Computed values

According to r²SCAN+rVV10, a shorted capacitor of polar (Pca21) Hf0.5Zr0.5O2 (001) between W(110) electrodes (8 cation planes thick, ordered alloy, bcc W strained to fit the film, abrupt single-domain model, polarization counted from cubic fluorite, polarized from bottom to top, with one added H atom between cation planes 4 and 5 from the bottom, one per 79 Å², neutral cell, planes counted from the interface that the polarization points away from) (remark: not checked against measurements) has a polar cation–anion offset (out of plane, cation plane no. 2) of 0.26 Å, a polar cation–anion offset (out of plane, cation plane no. 3) of 0.27 Å, a polar cation–anion offset (out of plane, cation plane no. 4) of 0.29 Å, a polar cation–anion offset (out of plane, cation plane no. 5) of 0.35 Å, a polar cation–anion offset (out of plane, cation plane no. 6) of 0.35 Å and a polar cation–anion offset (out of plane, cation plane no. 7) of 0.35 Å.
At the r²SCAN+rVV10 level, a shorted FeCAP made of (001)-oriented Pca21 Hf₀.₅Zr₀.₅O₂ and (111)-oriented, tantalum-terminated TaN electrodes (8 cation planes thick, ordered alloy, rock-salt TaN strained to fit the film, abrupt single-domain model, polarization counted from cubic fluorite, with 1 O removed for each outermost cation at its top interface, polarized away from the top interface, planes counted from the interface that the polarization points away from) (remark: not checked against measurements) shows a polar cation–anion offset (out of plane, cation plane no. 2) of 0.28 Å, a polar cation–anion offset (out of plane, cation plane no. 3) of 0.30 Å, a polar cation–anion offset (out of plane, cation plane no. 4) of 0.30 Å, a polar cation–anion offset (out of plane, cation plane no. 5) of 0.30 Å, a polar cation–anion offset (out of plane, cation plane no. 6) of 0.31 Å and a polar cation–anion offset (out of plane, cation plane no. 7) of 0.30 Å.